Crystal & Symmetry & System & Method & Remark & Surface energy [J/m²] \\
\hline
orthorhombic NiGe & Pnma & (010) surface, 5.2 Å film & DFT (PBE) & doubtful: it includes the strain energy of another functional's geometry & 1.54 \\
MgGeO$_{3}$ & C2/m & (100) facet, thickness t = 6.2 Å & RPBE & - & 0.19 \\
PtSeTe & P3m1 & (11$\bar{2}$0) facet, thickness t = 7.9 Å & DFT (PBE) & - & 0.77 \\
TiNbN$_{2}$ & I4$_{1}$/amd & (001) facet, thickness t = 6.4 Å & DFT (PBEsol) & - & 1.54 \\
wurtzite AlSb & P6$_{3}$mc & (11$\bar{2}$0) facet, thickness t = 10.9 Å & PET-MAD-S 1.6 (machine-learned potential) & - & 0.61 \\
ScAlO3 & C2/m & (001) surface, 12.8 Å film & SevenNet-0 (machine-learned potential) & - & 0.89 \\
WC-type MoN & P-6m2 & (11-20) surface, 12.8 Å film & r2SCAN meta-GGA & - & 2.05 \\
ordered Hf$_{0.5}$Zr$_{0.5}$O$_{2}$ & Pmmn & (010) facet, thickness t = 5.4 Å & CHGNet 0.3.0 (machine-learned potential) & - & 1.34 \\
ordered AlP$_{0.6}$As$_{0.4}$ & R3m & (11$\bar{2}$0) facet, thickness t = 5.9 Å & DFT (PBE) & - & 0.85 \\
Al$_{5}$PAs$_{3}$Sb & R3m & (11$\bar{2}$0) facet, thickness t = 4.0 Å & PET-OMat-S (machine-learned potential) & - & 0.53 \\
B2 NiAl & Pm$\bar{3}$m & (110) facet, thickness t = 12.3 Å & MACE-MPA-0 (machine-learned potential) & - & 1.57 \\
NbSiC2 & P63mc & (11-20) surface, 4.8 Å film & DFT (PBEsol) & - & 1.84 \\